Computed values

With DFT-HSE06, we obtain for an Al-site vacancy complexed with a N-site vacancy in w-AlN (charge +1, spin 1/2, about C1 symmetry, nucleus: Al with 4 N at 1.88 to 1.90 Å, 4.62 Å from the atom with the most spin) (remark: the isotropic part lacks core polarization) a ²⁷Al Fermi contact coupling A_iso of 5.26 MHz and a ²⁷Al dipolar hyperfine coupling b (A_∥ = a_iso + 2b) of 1.02 MHz.
With r2SCAN on HSE06 geometries, we obtain for a vacancy of Al in θ-Al2O3 (C2/m) (charge -1, spin 1, on the Al site with 4 O at a mean 1.77 Å, about C2h symmetry, nucleus: Al with 4 O at 1.74 to 1.81 Å, 3.36 Å from the atom with the most spin, mean of 4 alike) (remark: the isotropic part lacks core polarization) a ²⁷Al Fermi contact coupling A_iso of -0.61 MHz and a ²⁷Al dipolar hyperfine coupling b (A_∥ = a_iso + 2b) of 0.20 MHz.